Computed values

At the DFT (r2SCAN) level, cubic Ba4NpZr3O12 (Im-3m, No. 229) shows an E(VB) − E(VB−1) in the spin channel of the valence-band maximum of 0.00 eV. According to DFT (r2SCAN), Ba2(OH)2ICl (P3m1) has an electron DOS effective mass of 0.46 m_e, an electron effective density of states (Nc) at 300 K of 7.9e+18 cm⁻³, an energy offset of the second conduction band from the first of 0.81 eV, a hole effective mass of 2.1 m_e, a valence band DOS mass of 4.8 m_e and an effective density of states in the valence band at 300 K of 2.6e+20 cm⁻³. At the r2SCAN+U level, NiAu2ScO6 (C2/c) shows a density of electronic states at εF of 0.29 per eV per atom. According to DFT (r2SCAN), monoclinic TiPtSi (P21/m, No. 11) has a L* (CIELAB colour) of 78, a color coordinate a* of 0.00, a yellowness (b*) of 5 and a C*ab of 5.